Crystal, Space group, Case, Method, Remark, E_form [eV atom⁻¹]
sulvanite Cu3VS4, P-43m, -, PBEsol, -, -0.63
ZnSc2N2F2, F-43m, -, SevenNet-0 (machine-learned potential), -, -1.95
Al1 In1 O3, R3c, -, r²SCAN+D3(BJ), doubtful: it includes the strain energy of another functional's geometry, -2.53
gamma-GaSe, -, "ultrathin sheet, 1 layer", PBE+D3, doubtful: it includes the strain energy of another functional's geometry, -0.54
As1 In4 N3, Pm-3m, -, vdW-DF-C09, doubtful: it includes the strain energy of another functional's geometry, 0.32
Hf1 Ta1 Te4, P2/m, "ultrathin sheet, 1 layer", rev-vdW-DF2, -, -0.44
BNbS4, I41/amd, -, MACE-MPA-0 (machine-learned potential), -, -0.56
SnHfO3, R-3, "sheet, 1 layer", BLYP, doubtful: it includes the strain energy of another functional's geometry, -2.68
Cd3HgSe4, Pc, -, revTPSS, doubtful: it includes the strain energy of another functional's geometry, -0.45
Al2GaAs3, P3m1, -, SCAN, doubtful: it includes the strain energy of another functional's geometry, -0.53
Hf1 Nb1 S4, P2/m, "ultrathin sheet, 1 layer", PET-OMAD-S (machine-learned potential), doubtful: it includes the strain energy of another functional's geometry, -1.29
TiPtSi, Pnma, -, r2SCAN, -, -1.07
ordered Bi2Se0.5S2.5, Pm, -, PET-OMAD-S+D3(BJ) (machine-learned potential), -, -0.49
LaNi2As2, P4/nmm, -, PBEsol, -, -0.89
Ge4 S1 Se1 Te2, Pm, -, rev-vdW-DF2, -, -0.17
Au2ZnSiO4, P-3m1, -, PBE+D3(BJ), -, -0.96
Ga1 In2 Se3, P1, -, r²SCAN+D3(BJ), -, -0.66
Ge2 Si2 Ta3 Zr1, Fmmm, -, PET-OMAD-S (machine-learned potential), -, -0.30
CsGeBr2Cl, Cm, -, BLYP, doubtful: it includes the strain energy of another functional's geometry, -1.25
Al4 Cu1 Pt1, R-3m, -, r²SCAN+SOC, doubtful: it includes the strain energy of another functional's geometry, -0.59
Mo1 Re1 S4, Cm, "ultrathin sheet, 1 layer", PBE+D3(BJ), -, -0.62
C2 Ru1, Pmmn, -, r²SCAN+rVV10, doubtful: it includes the strain energy of another functional's geometry, 0.50
Se6 Sn2 Ti1, C2/m, -, PBE+D3(BJ), -, -0.57
AgO4I, I41/a, -, PBEsol, doubtful, -0.15